Compound & System & Functional & Remark & Shortest cell edge in the pseudocubic setting [Å] & Middle pseudocubic lattice parameter [Å] & Longest cell edge in the pseudocubic setting [Å] \\
\hline
Ga-doped tetragonal (P42/nmc) ZrO2 with Ga on 6.25% of cation sites and compensating vacancies on 1.56% of O sites & epitaxial constraint: polar phase (111), biaxial strain -1%, orientation of lowest energy for this phase, 1 SQS, Zr30Ga2O63 & LDA & not checked against measurements & 5.010 & 5.020 & 5.112 \\
antipolar orthorhombic Hf0.5Zr0.5O2 (space group Pbca) in which aluminum and germanium substitute for 6.25% and 3.12% of the cations, respectively, and 1.56% of the oxygen sites are left empty to compensate & zero pressure, one Zr15Hf14Al2GeO63 SQS & PBEsol & not checked against measurements & 4.991 & 5.025 & 5.198 \\
monoclinic P21/c ZrO2 & epitaxial constraint: polar phase (011), biaxial strain 0%, orientation chosen by lowest energy for this phase & r2SCAN+rVV10 & not checked against measurements & 5.116 & 5.271 & 5.417 \\
Hf0.5Zr0.5O2:Mg (Pca2₁, 3.12% cation-site substitution, 1.56% of O sites vacant for charge balance) & epitaxial constraint: polar phase (111), biaxial strain -3%, orientation of lowest energy for this phase, 1 SQS, Zr16Hf15MgO63 & PBEsol & not checked against measurements & 4.994 & 5.023 & 5.166 \\
Al,Y-codoped m-ZrO2 (P21/c), 3.12% Al and 3.12% Y per cation site, compensating V_O on 1.56% of O sites & zero pressure, one Zr30AlYO63 SQS & r2SCAN & not checked against measurements & 5.162 & 5.220 & 5.314 \\
aluminum-doped Hf0.5Zr0.5O2, antipolar orthorhombic phase (Pbca), 6.25% of cation sites doped, 1.56% of oxygen sites vacant as compensation & epitaxial constraint: polar phase (111), biaxial strain +2%, orientation of lowest energy for this phase, 1 SQS, Hf15Zr15Al2O63 & r2SCAN+rVV10 & not checked against measurements & 5.042 & 5.093 & 5.255 \\
t-phase ZrO2 (P42/nmc) doped with 3.12% Ta (cation-site basis) and 1.56% N (anion-site basis) & zero pressure, one Zr31TaO63N SQS & LDA & not checked against measurements & 5.031 & 5.031 & 5.110 \\
tetragonal (P42/nmc) HfO2 with In on 3.12% of the cation sites and Nb on 3.12% of the cation sites & stress-free, one quasi-random Hf30InNbO64 cell & r2SCAN+rVV10 & not checked against measurements & 5.048 & 5.050 & 5.188 \\
t-phase (P42/nmc) Hf0.5Zr0.5O2 with Ca dopants on 3.12% of cation sites and both compensating (1.56%) and uncompensated (3.12%) vacancies on the O sublattice & zero pressure, one Zr16Hf15CaO61 SQS & LDA & not checked against measurements & 5.022 & 5.029 & 5.088 \\
P42/nmc tetragonal HfO2:N (3.12% of anion sites) with charge-compensating V_O (1.56% of O sites) & sharing the in-plane lattice of the polar phase's (111) film at -2% biaxial strain, in the orientation where its own energy is lowest, Hf32O61N2 computational cell & r2SCAN+rVV10 & not checked against measurements; the tetragonal cell is distorted, and is tetragonal only on average & 5.059 & 5.069 & 5.181 \\
substoichiometric antipolar Pbca Hf0.75Zr0.25O2 missing 4.69% of its oxygen atoms, with the vacancies uncompensated & zero pressure, one Hf24Zr8O61 SQS & LDA & not checked against measurements & 4.958 & 4.984 & 5.182 \\
antipolar o-HfO2 (Pbca) with 6.25% of cation sites occupied by La and 3.12% by Mo & zero pressure, one Hf29La2MoO64 SQS & r2SCAN & not checked against measurements & 5.048 & 5.101 & 5.255 \\
m-phase ZrO2 (P21/c) with a carbon content of 3.12% of all cations & zero pressure, one Zr31CO64 SQS & PBEsol & not checked against measurements & 5.148 & 5.189 & 5.314 \\
orthorhombic antipolar ZrO2 (space group No. 61, Pbca) containing silicon on 6.25% of its cation sites & epitaxial constraint: polar phase (111), biaxial strain -3%, orientation of lowest energy for this phase, 1 SQS, Zr30Si2O64 & r2SCAN+rVV10 & not checked against measurements & 4.980 & 5.037 & 5.190 \\
B-doped monoclinic HfO2 (P21/c) with B on 6.25% of cation sites and charge-compensating vacancies on 1.56% of O sites & zero pressure, one Hf30B2O63 SQS & HSE06 & not checked against measurements & 5.127 & 5.139 & 5.320 \\
strontium-doped HfO2, antipolar orthorhombic phase (Pbca), 3.12% of cation sites doped, 1.56% of oxygen sites vacant as compensation & zero pressure, one Hf31SrO63 SQS & r2SCAN & not checked against measurements & 5.013 & 5.091 & 5.247 \\